Computed values

titanium nitride (TiN) in Fm3̄m, no. 225, open step along [11-2] on the N-ended (111) surface, step of single-layer height, not reconstructed, (375) vicinal model, terrace width = 7.4 Å, energetically preferred edge termination (PBEsol, midpoint chemical potentials), lowest edge coordination number 3 at N, step excess ΔN_N = −1 per period with respect to bulk and terraces / r2SCAN+rVV10 on rescaled PBEsol geometries (remark: such dipoles came out smaller than the few measured ones) / step dipole moment per period (positive if it lowers the work function) 2.616 D
Ta in Im3̄m, no. 229, free-standing 0.46 nm diameter [100] nanowire, 3 atoms per unit cell / PBEsol on rescaled r2SCAN geometries (remark: functionals differ widely on its moments) / largest atomic magnetic moment 0.00 μB
Si2ON2 in Cmc21, Pb on Si's site, with the pure elements as reservoirs / rev-vdW-DF2 with HSE06 band edges (remark: not converged with the cell's size; not checked against measurements) / formation energy with Fermi level in mid gap 7.07 eV / most stable charge with Fermi level in mid gap 0.00 e
diamond cubic Si in Fd-3m, Al on Si's site next to a vacancy of Si, charge +1, atom: Al with 6 Si at 2.77 to 2.83 Å, part of the defect / r2SCAN ΔSCF (remark: such values missed their lab check, which had only other elements; HSE06 may give another structure; one k-point can split like atoms by about 0.3 eV; less sure, as charge may have moved towards the hole) / core-level Al 2p binding-energy shift (relative to Al on Si's site at charge -1) 2.06 eV / final-state (screening) part of the Al 2p shift (relative to Al on Si's site at charge -1) -0.26 eV
bare Ru(0001), reaction HfCpCl3 → Hf(C5H5)Cl2* + Cl* (HfCpCl3 = trichloro(cyclopentadienyl)hafnium) at a full inhibitor layer of (dimethylamino)trimethylsilane (bound by SiMe3(NMe2) → SiC5H14N* + ½ H2; 1.9 per nm²), 1.57 nm² cell / rev-vdW-DF2//r2SCAN+rVV10 (remark: not checked against measurements; from a constrained structure, not a true saddle; the inhibitors move aside, over an unknown barrier; the top may be a constrained point on the way into the layer) / transition-state energy (relative to the separated reactants) 0.07 eV / shift of the transition-state energy by the inhibitor (inhibited less uninhibited surface, each at its best site) 2.46 eV
F_O in amorphous In-Zn oxide (In:Zn = 1:5), oxygen position formerly bound to four zinc atoms at 1.93, 1.99, 2.04 and 2.07 Å, Fermi level at the bottom of the conduction band, relative to half a molecule each of F₂ and O₂ / HISS (remark: a learned potential made the glass; not checked against measurements; one site in one model; in a larger cell the conduction band may take its electrons) / formation energy (charge -1) 1.05 eV
zinc-blende GaP in F-43m, In on Ga's site, in its lowest form at each charge / DD-r2SCAN (remark: not checked against measurements) / relaxation volume (charge 0) 9.8 Å³ / slope of the formation energy with tensile biaxial strain in the (001) plane (charge 0) -64 meV/% / slope of the formation energy with tensile strain under uniaxial stress along [110] (charge 0) -31 meV/%
rutile GeO₂, vacancy–vacancy complex (V(O)–V(O)), global-minimum configuration found for each charge state / hybrid DFT (HSE06) (remark: not checked against measurements) / relaxation volume (charge +2, Fermi level at the valence band top) 3.9 Å³ / relaxation volume (charge +2, Fermi level at the conduction band bottom) 20.8 Å³ / slope of the formation energy with tensile biaxial strain in the (001) plane (charge +2, Fermi level at the valence band top) -220 meV/% / slope of the formation energy with tensile strain under uniaxial stress along [100] (charge +2, Fermi level at the valence band top) -60 meV/%
bare molybdenum(110), reaction InMe3 → InMe2* + Me* (InMe3 = trimethylindium) at a full inhibitor layer of aniline (bound by aniline → C6H6N* + ½ H2; 2.6 per nm²), 1.54 nm² slab cell, gas phase at 10 Pa / transition-state theory on optB88-vdW//r2SCAN+rVV10 (remark: not checked against measurements; an unconfirmed saddle; its electronic state is in doubt; the product can fall back, so it assumes a further step that takes 1 s; with estimated vibrations) / log10 of the net rate per site in s⁻¹, ignoring competing reactions (150 °C) -27.5 / log10 of the net rate per site in s⁻¹, ignoring competing reactions (250 °C) -25.1 / log10 of the net rate per site in s⁻¹, ignoring competing reactions (350 °C) -23.4
gas-phase EI fragmentation YFCl₂ + e⁻ → [YFCl]⁺ + Cl + 2e⁻ / B2GP-PLYP-D3(BJ)//ωB97X-D3(BJ) (remark: not checked against measurements) / thermochemical threshold energy at 0 K 11.81 eV
(001) face of bare monoclinic HfO₂, ordered monolayer of the phosphonic acid C4H11O3P (R-PO(OH)2 → RPO3H* + H*, R = butyl, H* on a surface anion), surface density 2.53 molecules per nm², 2 in each cell / rev-vdW-DF2 (remark: this kind of calculation missed its lab check; such tilts were far too large; protons moved, so the layer isn't quite the equation's product; includes a rearrangement of the surface) / mean tilt of the tails from the surface normal 55 degrees
α-quartz SiO₂, F–Ge complex (F(O)–Ge(Si)), charge 0, C1 symmetry, local vibrational mode: the only one, mainly a stretch of Si-F, in a phonon gap / DFT (r2SCAN) / share of the mode's kinetic energy (on the defect's F) 0.48 / share of the mode's kinetic energy (on a Si 1.57 Å from the defect's F) 0.43 / angle of the motion from the c axis (for the defect's F) 70 degrees
bare copper(111), reaction [CH3O3S]* + HfCp(NMe2)3 → NMe2* + [CH3O3S]Hf(C5H5)(NMe2)2* (HfCp(NMe2)3 = (cyclopentadienyl)tris(dimethylamido)hafnium) at a full inhibitor layer of methanesulfonic acid (bound by MeSO3H → CH3SO3* + ½ H2; 5.4 per nm²), less one molecule per cell,, 1.48 nm² slab cell, gas phase at 10 Pa / transition-state theory on optB88-vdW//r2SCAN+rVV10 (remark: not checked against measurements; an unconfirmed saddle; the reference layer relaxed to a lower form; with estimated vibrations) / log10 of the rate constant of the reaction from the adsorbed state in s⁻¹ (250 °C) -1.8
InGaZnO₄ (amorphous), Zn atom (bonded to 5 O; 2.63 Å from the defect) at interstitial H (charge +1; as a hydroxyl; nearest metals Zn at 2.5 Å, Ga at 2.5 Å, In at 2.6 Å, Zn at 2.6 Å and In at 2.9 Å) / DFT (r2SCAN) (remark: such values missed their lab check; a learned potential made the glass; includes a lasting rearrangement of the glass) / quadrupole coupling C_Q of ⁶⁷Zn 30.7 MHz / field-gradient asymmetry η 0.87
amorphous In-Ga-Zn oxide (In:Ga:Zn = 1:3:2), Zn atom (bonded to 5 O at 1.95 to 2.21 Å), defect-free, quenched sample 2 / DFT (r2SCAN) (remark: such values missed their lab check; a learned potential made the glass) / quadrupole coupling C_Q of ⁶⁷Zn -29.6 MHz / field-gradient asymmetry η 0.79
amorphous In-Ga oxide (In:Ga = 1:5), Ga atom (neighbours O at 1.83, 1.85, 1.86 and 1.93 Å; nearest metal In at 3.00 Å; 4.41 Å from the defect) at an O vacancy holding two H (charge +1; as H2; the missing O was bonded to 3 Ga; nearest metals Ga at 2.2 Å, Ga at 2.2 Å, Ga at 2.5 Å, In at 3.5 Å and Ga at 3.7 Å) / HSE06 on r2SCAN geometries (remark: not checked against measurements; a learned potential made the glass; it may ionize in a larger cell; this method's Ga and In couplings were 30 to 70% too small in two measured radicals; the isotropic part lacks core polarization; this form is never the stable one in HSE06) / isotropic ⁶⁹Ga hyperfine coupling 154 MHz / principal ⁶⁹Ga hyperfine value (smallest in size) 150 MHz / principal ⁶⁹Ga hyperfine value (middle in size) 150 MHz / principal ⁶⁹Ga hyperfine value (largest in size) 161 MHz
bromine transfer from adsorbed TaNBr₄ to the N-terminated ε-TaN(101̄1) surface to form adsorbed TaNBr₃ / optB88-vdW//rev-vdW-DF2 (remark: the same calculation in rev-vdW-DF2 missed its lab check) / activation barrier from the adsorbed reactant 0.17 eV
Li-Ir compound LiIr in P6̄m2, no. 187 / TASK (remark: not checked against measurements) / product ρλ of resistivity and mean free path (constant mean free path, along a) 5.36 ×10⁻¹⁶ Ω m² / product ρλ of resistivity and mean free path (constant mean free path, along c) 1220 ×10⁻¹⁶ Ω m² / product ρλ of resistivity and mean free path (constant mean free path, averaged over directions) 8.02 ×10⁻¹⁶ Ω m²
elementary step CHNH₂* → CHNH* + H* at the Co/Si-terminated (100) surface of CoSi / rev-vdW-DF2 (remark: this method missed its lab check) / activation barrier from the adsorbed reactant 1.08 eV
free pair of neutral manganese and rubidium atoms, ΔE = E_pair − ΣE_atom, lowest electronic state identified / scalar-relativistic PBE0 (remark: not checked against measurements) / interaction energy (2 Å apart) 3.335 eV / interaction energy (2.2 Å apart) 2.085 eV / interaction energy (2.4 Å apart) 1.356 eV / interaction energy (2.6 Å apart) 0.893 eV / interaction energy (2.8 Å apart) 0.603 eV / interaction energy (3 Å apart) 0.336 eV
amorphous indium-gallium oxide (3:1 In:Ga), O atom (bonded to 3 In and 1 Ga; 2.81 Å from the defect) at interstitial H (charge -1; as H on metal; nearest metals In at 1.9 Å, In at 2.0 Å, Ga at 3.0 Å, In at 3.1 Å and In at 3.4 Å) / DFT (r2SCAN) (remark: such values missed their lab check; a learned potential made the glass; usually not the lowest form at this charge; includes a lasting rearrangement of the glass) / quadrupole coupling C_Q of ¹⁷O -3.58 MHz / field-gradient asymmetry η 0.18
added Al atom in a-SiCN:H (H content 21 at.%), in the 0 charge state, mean over the most stable site of each cell / DFT (r2SCAN) (remark: this method missed its lab check; the glass is a bond-switching model; the guest binds to a flaw of the glass in some cells; an electronic state is unsure) / distance from Al to its nearest atom 1.88 Å
electron-attachment-induced OAc loss from gas-phase Ru(OAc)₂ giving Ru(OAc)⁻ / ωB97M-V//ωB97X-D3(BJ) (remark: not checked against measurements) / thermochemical threshold energy at 0 K 3.70 eV
the reaction Co(NO)* → Co* + NO* on Co(0001) / harmonic transition-state theory on optB88-vdW//rev-vdW-DF2 (remark: the same calculation in rev-vdW-DF2 missed its lab check on barriers) / log10 of the backward rate constant in s⁻¹ (300 °C, per site at unit coverages) 10.2